First-principles data

With r²SCAN+U, we obtain for monoclinic V₃NiZn₂O₈ (#5) an electron density of states mass of 20 m_e, an effective density of conduction states at 300 K of 2.3e+21 per cm³, a distance to the next conduction band of its spin of 0.02 eV, a hole mass of 3.0 m_e, a hole density of states mass of 3.1 m_e and an effective density of valence states at 300 K of 1.4e+20 per cm³. With r²SCAN, we obtain for tetragonal Al₂ZnCo₃ (#123) a resistivity times mean free path along worst axis of 22.9 ×10⁻¹⁶ Ω m². With r²SCAN, we obtain for La2Au4InGe3 (P-4m2) a formation energy of -0.67 eV/atom. Calculations on Fe5Cu (Cmmm) with r²SCAN yield a colour CIELAB (L*) of 78, a colour CIELAB (a*) of 1, a colour CIELAB (b*) of 4 and a colour CIELAB (C*) of 4. Calculations on rhombohedral BiLa₃K₄S₈ (#166) with r²SCAN+SOC yield a valence spin splitting of 0.00 meV, a valence spin splitting coefficient α of 0.00 eV Å, a conduction spin splitting of 0.00 meV and a conduction spin splitting coefficient α of 0.00 eV Å. Calculations on tetragonal Zn₅Au₄Pt (#123) with r²SCAN yield a states at Fermi level with spin-orbit coupling of 0.27 per eV per atom. Calculations on cubic VInSr₂O₆ (#225) with r²SCAN yield an electrons per atom (filled shells, O 2p) of 5.0 and a band centre from the valence band top (filled shells, O 2p) of -2.12 eV. With r²SCAN, we obtain for α-W₂YbKO₈ an electron effective mass of 44.00 m_e. Calculations on monoclinic ReK₅O₆ (#12) with r²SCAN yield a mean Bader charge (K) of 0.83 e, a mean Bader charge (Re) of 3.08 e and a mean Bader charge (O) of -1.21 e. With r²SCAN+rVV10, we obtain for orthorhombic PuCoBaSe₃ (#63) a sizes of spin moments (with spin-orbit coupling, Co) of 1.90 μB, a sizes of spin moments (with spin-orbit coupling, Pu) of 4.64 μB and a net spin moment (with spin-orbit coupling) of 2.86 μB per formula unit. Calculations on rhombohedral IrBiSr₂O₆ (#148) with HSE06 yield a sizes of the largest moments within atomic spheres (Ir) of 0.94 μB. With r²SCAN, we obtain for tetragonal AgPt₆Mo (#123) a formation energy of -0.19 eV/atom.